When Ru(cyclo[C(CHCH3)CHCHCHCH])(EtCp) adsorbed on Ru(0001) is calculated with rev-vdW-DF2, the nearest-neighbor distance from adsorbate Ru to surface Ru is 2.56 Å, the shortest C-Ru distance (adsorbate C, surface Ru) is 2.15 Å, the maximum C–C bond distance in the adsorbate is 1.52 Å, the longest Ru–C bond in the adsorbed species is 2.34 Å, the ruthenium–hydrogen bond length in the adsorbate is 1.86 Å and the carbon–hydrogen bond length in the adsorbate is 1.15 Å.